Simulation summary

formula, case, theory, remark, result
amorphous SiC:H with a hydrogen content of 42 at.% (simulation cell Si40C44H60), "reaction Si-C + CH3OH → Si-OCH3 + H-C of one molecule with one Si-C bond, transition state, typical 1.89 Å bond, attacked Si [4 C], leaving C [2 H, 2 Si, 105°, 107° and 115° to the bond]", r2SCAN+rVV10, the glass is a bond-switching model; the highest of 2 saddles; a higher saddle may lie on the way, Bader atomic charge Q of the attacked silicon centre 2.61 e; QTAIM charge of the leaving C atom -0.69 e; q_Bader(O of the molecule) -1.28 e; net atomic charge of the transferred H from Bader analysis 0.04 e
amorphous ZrSiO4, "reaction Si-O + H2 → Si-H + H-O of one molecule with one Si-O bond, at one 1.59 Å bond picked for a low transition state, with the attacked Si bonded to 4 O, and the leaving O to 1 Si and 1 Zr at an angle of 126° to the bond, in the product", r2SCAN+rVV10, a learned potential made the glass; other bonds change too; the attacked bond doesn't fully break, Bader atomic charge Q of the attacked silicon centre 3.19 e; QTAIM charge of the leaving O atom -1.46 e; q_Bader(attacking H of the molecule) -0.64 e; net atomic charge of the transferred H from Bader analysis 0.68 e
normal-density SiO2 continuous random network generated by bond switching, "reaction Si-O + HCl → Si-Cl + H-O of one molecule with one Si-O bond, TS structure for a 1.62 Å scissile bond chosen as representative, where the attacked silicon has 4 O ligands and the leaving oxygen binds 2 Si at 127° to the bond", r2SCAN+rVV10, the glass is a bond-switching model; the highest of 2 saddles, Bader atomic charge Q of the attacked silicon centre 3.19 e; QTAIM charge of the leaving O atom -1.49 e; q_Bader(Cl of the molecule) -0.75 e; net atomic charge of the transferred H from Bader analysis 0.67 e
"silicon-rich a-SiN:H ([H] = 13 at.%, cell composition Si52N56H16)", "reaction Si-Si + HCl → Si-Cl + H-Si of one molecule with one Si-Si bond, TS, typical 2.28 Å Si–Si bond with attacked Si (2 N, 2 Si) and leaving Si (2 N, 2 Si, angles to the bond 86°, 102°, 119°)", r2SCAN+rVV10, the glass is a bond-switching model; other bonds change too; the highest of 2 saddles; the attacked bond doesn't fully break, Bader atomic charge Q of the attacked silicon centre 1.91 e; QTAIM charge of the leaving Si atom 1.47 e; q_Bader(Cl of the molecule) -0.53 e; net atomic charge of the transferred H from Bader analysis -0.43 e
a-La2Si2O7, "reaction Si-O + HBr → Si-Br + H-O of one molecule with one Si-O bond, at one 1.61 Å bond picked for a low transition state, with the attacked Si bonded to 4 O, and the leaving O to 1 Si and 2 La at angles of 97° and 113° to the bond, before the molecule comes", r2SCAN+rVV10, a learned potential made the glass, Bader atomic charge Q of the attacked silicon centre 3.21 e; QTAIM charge of the leaving O atom -1.54 e
a-SiCN:H with 21 at.% H (modeled as Si46N32C26H28), "reaction Si-N + H2 → Si-H + H-N of one molecule with one Si-N bond, at one 1.84 Å bond picked for a low product, with the attacked Si bonded to 1 N and 3 C, and the leaving N to 3 Si at angles of 84° and 132° to the bond, before the molecule comes", r2SCAN+rVV10, the glass is a bond-switching model, Bader atomic charge Q of the attacked silicon centre 2.76 e; QTAIM charge of the leaving N atom -2.22 e
a-Na2Si2O5, "reaction Si-O + HF → Si-F + H-O of one molecule with one Si-O bond, TS structure for a 1.64 Å scissile bond chosen as representative, where the attacked silicon has 4 O ligands and the leaving oxygen binds 2 Si at 130° to the bond", r2SCAN+rVV10, a learned potential made the glass; other bonds change too; the highest of 2 saddles, Bader atomic charge Q of the attacked silicon centre 3.23 e; QTAIM charge of the leaving O atom -1.54 e; q_Bader(F of the molecule) -0.86 e; net atomic charge of the transferred H from Bader analysis 0.68 e